Formula & Symmetry & Functional & Volume per atom [Å3/atom] \\
\hline
SrCaCuN & Cmcm, no. 63 & SevenNet-l3i5 (machine-learned potential) & 22.0 \\